At the EV93 level, Ni3Fe2Co2 (Imm2) shows an average DOS within approximately ±0.2 eV of the Fermi level of 0.861 states/eV per atom, a spin polarisation in the vicinity of the Fermi level of -66.44 % and a largest on-site spin moment of 2.699 μB.
According to DFT (LDA), 1T-hafnium ditelluride (P3̄m1) (-0.8% uniaxial strain parallel to [112̄0]) has an average DOS within approximately ±0.2 eV of the Fermi level of 0.291 states/eV per atom, a mean carrier speed at the Fermi energy of 4.407 10⁵ m/s, a strain energy Es of 0.466 meV atom⁻¹ and a tension-positive uniaxial stress of -0.650 GPa.
At the LAK level, tetragonal Ir₂NiSn (P4/mmm) shows an average DOS within approximately ±0.2 eV of the Fermi level of 0.742 states/eV per atom and a mean carrier speed at the Fermi energy of 3.438 10⁵ m/s.
According to DFT-r2SCAN, orthorhombic Ir₃B₂ (Imma) has an average DOS within approximately ±0.2 eV of the Fermi level of 0.336 states/eV per atom.
According to DFT-PBEsol, purple plague (AuAl₂) (Fm3̄m) (-2% uniaxial strain parallel to [110]) has an average DOS within approximately ±0.2 eV of the Fermi level of 0.303 states/eV per atom, a mean carrier speed at the Fermi energy of 10.73 10⁵ m/s, a strain energy Es of 2.090 meV atom⁻¹ and a tension-positive uniaxial stress of -1.949 GPa.
At the DFT (LDA) level, tetragonal CrAl₃ (I4/mmm) (+2% strain along the [001] axis, no transverse cell relaxation) (remark: not the ground state) shows an average DOS within approximately ±0.2 eV of the Fermi level of 0.575 states/eV per atom, a spin polarisation in the vicinity of the Fermi level of 26.07 %, a largest on-site spin moment of 1.819 μB, an E_MAE (easy axis > 0) of 0.012 meV atom⁻¹, a K_MCA (> 0 for an easy axis) of 0.141 MJ/m³ and an orbital magnetic moment of the most magnetic element of 0.003 μB.
At the DFT (LDA) level, hexagonal RuMo₅Cu₂ (P6̄m2) shows an average DOS within approximately ±0.2 eV of the Fermi level of 1.107 states/eV per atom.
According to DFT-PBEsol, tetragonal YRh₂InGe (P4/nmm) has an average DOS within approximately ±0.2 eV of the Fermi level of 0.558 states/eV per atom.